r2SCAN+SOC run on HfTaV2C4 (space group Cmmm) finished: volume = 10 Å³/atom
PBEsol run on Cs2AuI (space group Fm-3m) finished: static dielectric constant = 9